First-principles data

intermetallic Pt6CdAg3 [Pm], +1.5% biaxial strain in the (010) plane | HSE12s (remark: doubtful) | ΔE vs. the undeformed cell 6.985 meV atom⁻¹
Be2Hg2STe3 [Pmm2], -2% biaxial strain in the (001) plane | PET-OMAD-S+D3(BJ) (machine-learned potential) | ΔE vs. the undeformed cell 3.987 meV atom⁻¹ | avg. in-plane stress (+ = tension) -1.351 GPa
sodium lithium tantalum sulfide Na2LiTaS4 [P-42m], +2% uniaxial strain along [100], other dimensions held | r²SCAN | ΔE vs. the undeformed cell 1.105 meV atom⁻¹ | uniaxial stress (tension positive) 0.480 GPa
sodium indium iodide NaIn2I3 [Immm], -4.5% biaxial strain in the (010) plane | SCAN+rVV10 | ΔE vs. the undeformed cell 27.39 meV atom⁻¹ | avg. in-plane stress (+ = tension) -2.940 GPa
GaPbIO6 [P312], +1% biaxial strain in the (0001) plane, other dimensions held | SCAN | ΔE vs. the undeformed cell 2.456 meV atom⁻¹ | avg. in-plane stress (+ = tension) 3.411 GPa
cesium potassium zinc phosphide Cs2K2ZnP2 [R-3m], +0.75% biaxial strain in the (11-20) plane | r²SCAN | ΔE vs. the undeformed cell 0.422 meV atom⁻¹ | avg. in-plane stress (+ = tension) 0.230 GPa
cubic perovskite caesium calcium bromide, +1% uniaxial strain along [001] | r²SCAN | ΔE vs. the undeformed cell 0.462 meV atom⁻¹ | uniaxial stress (tension positive) 0.448 GPa
anatase titania [I41/amd], +4.5% shear strain between [100] and [001] | rigid-ion Morse (force field) | ΔE vs. the undeformed cell 5.388 meV atom⁻¹ | τ_shear 3.380 GPa
3R-copper(I) aluminate, +1% biaxial strain in the (10-10) plane | PBEsol | ΔE vs. the undeformed cell 2.733 meV atom⁻¹ | avg. in-plane stress (+ = tension) 4.641 GPa
AlSb [F-43m], +1.5% biaxial strain in the (110) plane | PET-OMAD-S (machine-learned potential) | ΔE vs. the undeformed cell 4.327 meV atom⁻¹ | avg. in-plane stress (+ = tension) 1.611 GPa
TeAsCl [P63mc], +2.4% uniaxial strain along [1-100] | rVV10 | ΔE vs. the undeformed cell 2.732 meV atom⁻¹ | uniaxial stress (tension positive) 1.315 GPa
tin silicide SnSi7 [Cm], +1.6% biaxial strain in the (001) plane, other dimensions held | r²SCAN | ΔE vs. the undeformed cell 7.135 meV atom⁻¹ | avg. in-plane stress (+ = tension) 3.176 GPa